Formula & Space group & Case & Functional & Result \\
\hline
rhombohedral Sc$_{2}$SeTe$_{2}$ & R3m & (0001)-plane biaxial strain: +2.4% & r2SCAN+rVV10 & mean atomic volume 29 Å3/atom \\
rhombohedral Pb$_{2}$CdSn$_{2}$S$_{5}$ & R3m & - & PBEsol & mean atomic volume 24 Å3/atom \\
tetragonal Ti$_{2}$RuNi$_{2}$Ga$_{5}$ & P4/mmm & - & HSE06 & N(E) within ~0.2 eV of E$_{F}$ 0.333 states/eV per atom \\
Al6PAs5 & R3 & - & r2SCAN & mean atomic volume 22 Å3/atom \\